Computed values

r2SCAN+U gives tetragonal Cs2NpF8 [I4/mmm] an energy separation between the spin-up and spin-down valence band maxima of 0.87 eV and a spin splitting between the conduction band edges of 0.84 eV. r2SCAN+rVV10 gives triclinic C8H9CuN5O3S [P-1] an energy separation between the spin-up and spin-down valence band maxima of 0.12 eV and a spin splitting between the conduction band edges of 0.28 eV. r2SCAN+U predicts that Cr2VMoO6 [R3] has an energy separation between the spin-up and spin-down valence band maxima of 1.10 eV and a spin splitting between the conduction band edges of 0.42 eV. DFT-r2SCAN predicts that hexagonal CsEuO2 [P6_3/mmc] has an energy separation between the spin-up and spin-down valence band maxima of 1.30 eV and a spin splitting between the conduction band edges of 2.19 eV. DFT-r2SCAN gives orthorhombic Cs2AgPdO4 [Amm2] an energy separation between the spin-up and spin-down valence band maxima of 0.13 eV and a spin splitting between the conduction band edges of 0.70 eV. r2SCAN+rVV10 gives monoclinic RbPu2SbS8 [Cm] an energy separation between the spin-up and spin-down valence band maxima of 0.42 eV and a spin splitting between the conduction band edges of 1.24 eV. r2SCAN+U gives monoclinic NaUICl4 [C2/m] an energy separation between the spin-up and spin-down valence band maxima of 0.55 eV and a spin splitting between the conduction band edges of 0.99 eV. DFT-r2SCAN predicts that monoclinic Li3CeNp2S6 [C2/m] has an energy separation between the spin-up and spin-down valence band maxima of 2.23 eV and a spin splitting between the conduction band edges of 0.49 eV. r2SCAN+U predicts that monoclinic LiTl2UCl6 [P2_1/c] has an energy separation between the spin-up and spin-down valence band maxima of 2.61 eV and a spin splitting between the conduction band edges of 0.11 eV. r2SCAN+rVV10 gives Tl3CeBi2Se6 [C2/m] an energy separation between the spin-up and spin-down valence band maxima of 0.72 eV and a spin splitting between the conduction band edges of 0.01 eV. DFT-r2SCAN gives trigonal NaPdAlF6 [P-31c] an energy separation between the spin-up and spin-down valence band maxima of 0.35 eV and a spin splitting between the conduction band edges of 2.75 eV. r2SCAN+U predicts that CoMn2Ti3(PO4)6 [P1] has an energy separation between the spin-up and spin-down valence band maxima of 0.66 eV and a spin splitting between the conduction band edges of 0.00 eV. r2SCAN+U predicts that orthorhombic Y3UO7 [Cmcm] has an energy separation between the spin-up and spin-down valence band maxima of 0.91 eV and a spin splitting between the conduction band edges of 0.07 eV. DFT-r2SCAN gives monoclinic CaY2RhO6 [P2_1/c] an energy separation between the spin-up and spin-down valence band maxima of 0.22 eV and a spin splitting between the conduction band edges of 2.12 eV. r2SCAN+U gives trigonal RbKUBr6 [P-31c] an energy separation between the spin-up and spin-down valence band maxima of 0.81 eV and a spin splitting between the conduction band edges of 0.99 eV. r2SCAN+U predicts that monoclinic NbVO4 [P2_1/c] has an energy separation between the spin-up and spin-down valence band maxima of 2.06 eV and a spin splitting between the conduction band edges of 0.50 eV. r2SCAN+rVV10 predicts that Sr6Bi2P [P21/c] has an energy separation between the spin-up and spin-down valence band maxima of 0.28 eV and a spin splitting between the conduction band edges of 0.07 eV. r2SCAN+U gives Li4MnPtO6 [C2] an energy separation between the spin-up and spin-down valence band maxima of 0.03 eV and a spin splitting between the conduction band edges of 0.77 eV. r2SCAN+rVV10 gives monoclinic CrAmO6 [C2] an energy separation between the spin-up and spin-down valence band maxima of 0.28 eV and a spin splitting between the conduction band edges of 0.90 eV. r2SCAN+rVV10 predicts that trigonal RbLiPaBr6 [P-31c] has an energy separation between the spin-up and spin-down valence band maxima of 2.44 eV and a spin splitting between the conduction band edges of 0.41 eV. r2SCAN+U predicts that Cr4OF11 [P1] has an energy separation between the spin-up and spin-down valence band maxima of 2.03 eV and a spin splitting between the conduction band edges of 2.23 eV. r2SCAN+U predicts that triclinic Zn2Fe(PO4)2 [P-1] has an energy separation between the spin-up and spin-down valence band maxima of 1.25 eV and a spin splitting between the conduction band edges of 0.16 eV. r2SCAN+rVV10 predicts that monoclinic C8H11ClCoN3O5P [C2/m] has an energy separation between the spin-up and spin-down valence band maxima of 0.27 eV and a spin splitting between the conduction band edges of 0.39 eV. r2SCAN+rVV10 predicts that orthorhombic PuCl4 [Cmmm] has an energy separation between the spin-up and spin-down valence band maxima of 0.62 eV and a spin splitting between the conduction band edges of 1.26 eV. r2SCAN+rVV10 gives orthorhombic RbAuUSe3 [Cmcm] an energy separation between the spin-up and spin-down valence band maxima of 0.46 eV and a spin splitting between the conduction band edges of 0.95 eV. DFT-r2SCAN predicts that Na3UV2S6 [C2/m] has an energy separation between the spin-up and spin-down valence band maxima of 1.66 eV and a spin splitting between the conduction band edges of 0.59 eV. r2SCAN+U predicts that triclinic MgVO(PO4) [P-1] has an energy separation between the spin-up and spin-down valence band maxima of 2.54 eV and a spin splitting between the conduction band edges of 1.31 eV. DFT-r2SCAN gives orthorhombic GdY3V4O16 [C222] an energy separation between the spin-up and spin-down valence band maxima of 0.00 eV and a spin splitting between the conduction band edges of 0.03 eV. r2SCAN+U predicts that VOF2 [P1] has an energy separation between the spin-up and spin-down valence band maxima of 1.59 eV and a spin splitting between the conduction band edges of 0.33 eV. r2SCAN+rVV10 predicts that C12H10CuN4O11 [P-1] has an energy separation between the spin-up and spin-down valence band maxima of 0.00 eV and a spin splitting between the conduction band edges of 0.28 eV. r2SCAN+rVV10 predicts that Rb2ZnU3S8 [R3m] has an energy separation between the spin-up and spin-down valence band maxima of 1.66 eV and a spin splitting between the conduction band edges of 0.90 eV. r2SCAN+U predicts that hexagonal YMnO3 [P6_3cm] has an energy separation between the spin-up and spin-down valence band maxima of 0.47 eV and a spin splitting between the conduction band edges of 0.61 eV.